Simulation summary

Crystal; Space group; Case; Functional; Remark; Electron affinity (EA) [eV]; experiment
SnSeTe; Pnma; (010) surface, 6.0 Å film; DFT (PBEsol); -; 4.61; -
(010)-oriented BaSrCrO4 surface; P2_1/m, No. 11; 11.5 Å slab; HSEsol; -; 1.83; -
(100)-oriented Ga3NP2 surface; I-4m2, No. 119; 5.5 Å slab; DFT (PBEsol); -; 4.82; -
(001)-oriented Sc4GaN5 surface; Immm, No. 71; 7.8 Å slab; DFT (PBEsol); -; 2.80; -
(110)-oriented Rb2KOCl surface; Cmcm, No. 63; 11.8 Å slab; hybrid DFT (HSE06); -; 0.90; -
PbMn2Br6; -; Te-on-Br substitution (next to 3 Mn) in a sheet, sublattice concentration 1/18; HSE03; -; 5.75; -
(010)-oriented AgGaTe2 surface; P2_1/c, No. 14; 8.2 Å slab; HISS+SOC; -; 3.67; -
(010)-oriented Pb4AsI5 surface; C2/m, No. 12; 8.9 Å slab; DFT (r2SCAN); -; 3.72; -
(010)-oriented Mg2AgInS4 surface; Cm, No. 8; 8.1 Å slab; DFT (PBEsol); -; 4.20; -
(11-20)-oriented Cs5CuSb2 surface; R-3m, No. 166; 9.5 Å slab; DFT (PBEsol); -; 1.99; -
SiSbTe3; R-3, No. 148; 2D sheet, thickness of 4 layers; r²SCAN+D3(BJ); -; 3.95; -
(100)-oriented AgTl3Te2 surface; P2_1/c, No. 14; 9.9 Å slab; sX-LDA; -; 3.81; -
SrAlSiH; -; (11-20)-oriented film, approx. thickness 8 Å, Br instead of the outermost H; DFT (PBEsol); -; 3.72; -
PbSe2; Pa-3; (110) surface, 5.1 Å film; TM; -; 3.48; -
ZrPtSSe3; -; Sn substituting for Zr in a sheet, 1 in 6; hybrid DFT (HSE06); doubtful; 4.60; -
MgSnAt4; C2/m, No. 12; 2D sheet, 1-layer slab; rVV10; -; 3.67; -
Tl4ZrTe4; C2/m; (110) surface, 16.2 Å film; r²SCAN+rVV10; -; 3.73; -
(110)-oriented MgZn2Te3 surface; C222_1, No. 20; 11.8 Å slab; hybrid DFT (HSE06); -; 3.33; -
(110)-oriented SnS2 surface; I-42d, No. 122; 6.1 Å slab; sX-LDA; -; 5.39; SnS2 (P-3m1): electron affinity 4.24 eV
NiGeO3; R-3; (11-20) surface, 7.4 Å film; HSE03; -; 4.57; -
(11-20)-oriented Na2ThF6 surface; P-31m, No. 162; 5.6 Å slab; hybrid DFT (HSE06); -; 1.36; -
(11-20)-oriented Ga5NP3As surface; R3m, No. 160; 7.5 Å slab; r²SCAN+D3(BJ); -; 4.00; -
(110)-oriented AgAlO2 surface; I-42d, No. 122; 5.2 Å slab; TASK; -; 2.86; -
(001)-oriented YS2 surface; P2_1/c, No. 14; 15.4 Å slab; TM; -; 3.91; -